La2CuZnSi2 [P-6m2, #187]
functional: DFT (r2SCAN)
mean Bader charge on lanthanum atoms: 1.52 e
mean Bader charge on copper atoms: -0.57 e
mean Bader charge on zinc atoms: -0.37 e
mean Bader charge on silicon atoms: -1.05 e

Sr2ScZrO6 [P2_1/c, #14]
functional: DFT (r2SCAN)
mean Bader charge on strontium atoms: 1.62 e
mean Bader charge on scandium atoms: 2.10 e
mean Bader charge on zirconium atoms: 2.63 e
mean Bader charge on oxygen atoms: -1.33 e

ordered Ti3Ga0.5Al0.5 [P-6m2, #187]
functional: DFT (r2SCAN)
mean Bader charge on titanium atoms: 0.51 e
mean Bader charge on gallium atoms: -1.64 e
mean Bader charge on aluminum atoms: -1.40 e

VMnPd4 [Pmmm, #47]
functional: DFT (r2SCAN)
mean Bader charge on vanadium atoms: 1.16 e
mean Bader charge on manganese atoms: 0.86 e
mean Bader charge on palladium atoms: -0.50 e

Zn3WN4 [I-42m]
functional: DFT (r2SCAN)
mean Bader charge on zinc atoms: 1.15 e
mean Bader charge on tungsten atoms: 2.48 e
mean Bader charge on nitrogen atoms: -1.49 e

LiSrBiCl6 [P-31c, #163]
functional: r2SCAN+rVV10
mean Bader charge on lithium atoms: 0.93 e
mean Bader charge on strontium atoms: 1.63 e
mean Bader charge on bismuth atoms: 1.75 e
mean Bader charge on chlorine atoms: -0.72 e

Li6Be3(BO3)4 [P-1, #2]
functional: DFT (r2SCAN)
mean Bader charge on lithium atoms: 0.90 e
mean Bader charge on beryllium atoms: 1.76 e
mean Bader charge on boron atoms: 2.42 e
mean Bader charge on oxygen atoms: -1.70 e

ZrRu3Al2 [P4/mmm, #123]
functional: DFT (r2SCAN)
mean Bader charge on zirconium atoms: 1.54 e
mean Bader charge on ruthenium atoms: -1.77 e
mean Bader charge on aluminum atoms: 1.88 e

Ta2RuPd [P4/mmm, #123]
functional: DFT (r2SCAN)
mean Bader charge on tantalum atoms: 1.03 e
mean Bader charge on ruthenium atoms: -1.12 e
mean Bader charge on palladium atoms: -0.94 e

I-phase Cu2MoS4
functional: r2SCAN+rVV10
mean Bader charge on copper atoms: 0.53 e
mean Bader charge on molybdenum atoms: 1.47 e
mean Bader charge on sulfur atoms: -0.63 e

Ba2AlSn3 [Cm, #8]
functional: DFT (r2SCAN)
mean Bader charge on barium atoms: 1.22 e
mean Bader charge on aluminum atoms: 0.47 e
mean Bader charge on tin atoms: -0.97 e

LaMgAgAl [F-43m, #216]
functional: DFT (r2SCAN)
mean Bader charge on lanthanum atoms: 1.18 e
mean Bader charge on magnesium atoms: 1.45 e
mean Bader charge on silver atoms: -1.26 e
mean Bader charge on aluminum atoms: -1.37 e

Ag6AsCl12 [R-3, #148]
functional: r2SCAN+rVV10
mean Bader charge on silver atoms: 0.75 e
mean Bader charge on arsenic atoms: 1.37 e
mean Bader charge on chlorine atoms: -0.49 e

La2Cu3AuAl4 [P-4m2, #115]
functional: DFT (r2SCAN)
mean Bader charge on lanthanum atoms: 1.49 e
mean Bader charge on copper atoms: -1.65 e
mean Bader charge on gold atoms: -2.16 e
mean Bader charge on aluminum atoms: 1.03 e

ScPd4Au4 [I4/mmm]
functional: DFT (r2SCAN)
mean Bader charge on scandium atoms: 1.72 e
mean Bader charge on palladium atoms: -0.10 e
mean Bader charge on gold atoms: -0.33 e

Ba6As2PS [P2_1/c, #14]
functional: r2SCAN+rVV10
mean Bader charge on barium atoms: 1.22 e
mean Bader charge on arsenic atoms: -1.94 e
mean Bader charge on phosphorus atoms: -1.91 e
mean Bader charge on sulfur atoms: -1.52 e

RbRu(NH3)6(ClO4)2Cl2 [R-3, #148]
functional: r2SCAN+rVV10
mean Bader charge on rubidium atoms: 0.91 e
mean Bader charge on ruthenium atoms: 1.42 e
mean Bader charge on oxygen atoms: -1.07 e
mean Bader charge on nitrogen atoms: -1.14 e
mean Bader charge on hydrogen atoms: 0.44 e
mean Bader charge on chlorine atoms: 1.28 e

Ti4ZnBi2 [I4/mcm, #140]
functional: DFT (r2SCAN)
mean Bader charge on titanium atoms: 1.03 e
mean Bader charge on zinc atoms: -1.49 e
mean Bader charge on bismuth atoms: -1.31 e

VRhPt2 [Ama2, #40]
functional: DFT (r2SCAN)
mean Bader charge on vanadium atoms: 1.39 e
mean Bader charge on rhodium atoms: -0.23 e
mean Bader charge on platinum atoms: -0.58 e

C6H13NO3 [P-1, #2]
functional: r2SCAN+rVV10
mean Bader charge on carbon atoms: 0.54 e
mean Bader charge on hydrogen atoms: 0.12 e
mean Bader charge on oxygen atoms: -1.23 e
mean Bader charge on nitrogen atoms: -1.17 e

SnO [P2_12_12_1, #19]
functional: DFT (r2SCAN)
mean Bader charge on tin atoms: 1.32 e
mean Bader charge on oxygen atoms: -1.32 e

FeRuSb4 [P2/m, #10]
functional: DFT (r2SCAN)
mean Bader charge on iron atoms: 0.09 e
mean Bader charge on ruthenium atoms: -0.39 e
mean Bader charge on antimony atoms: 0.08 e

HoB12 [Fm-3m, #225]
functional: DFT (r2SCAN)
mean Bader charge on holmium atoms: 1.80 e
mean Bader charge on boron atoms: -0.15 e

AlCr5Se8 [F-43m, #216]
functional: DFT (r2SCAN)
mean Bader charge on aluminum atoms: 2.20 e
mean Bader charge on chromium atoms: 1.20 e
mean Bader charge on selenium atoms: -1.03 e